* MgAg6 in R-3m, no. 166: r²SCAN (remark: elastically unstable) density 9.11 g/cm³
* V2FeNi in P4/mmm, no. 123: r²SCAN formation enthalpy -0.05 eV per atom
* Ba2Pd6Bi in C2/m, no. 12: r²SCAN first-neighbor distance r(Pd–Pd) 2.70 Å, first-neighbor distance r(Pd–Bi) 2.76 Å, first-neighbor distance r(Ba–Pd) 3.11 Å
* MgTiAuZn in F-43m, no. 216: r²SCAN compression modulus 112 GPa
* Pt7InSb2 in I4/mmm, no. 139: r²SCAN average Pt Bader charge -0.45 e, average In Bader charge 1.16 e, average Sb Bader charge 0.99 e
* Ra2MnZn2As2O2 in I4/mmm, no. 139: r²SCAN Fermi-level DOS projected onto Ra 6d orbitals (per eV per Ra atom) 0.021, Fermi-level DOS projected onto Mn 3d orbitals (per eV per Mn atom) 0.099, Fermi-level DOS projected onto Zn 3d orbitals (per eV per Zn atom) 0.001, Fermi-level DOS projected onto As 4s orbitals (per eV per As atom) 0.00, Fermi-level DOS projected onto As 4p orbitals (per eV per As atom) 0.011, Fermi-level DOS projected onto O 2p orbitals (per eV per O atom) 0.055
* C16H20N2OS in P-1: r2SCAN+rVV10 cell volume per atom 9.2 Å^3/atom
* Y2CoPt3Si4 in P-4m2: r²SCAN DOS at EF with SOC 0.38 per eV per atom, E_coh (SOC) 5.76 eV per atom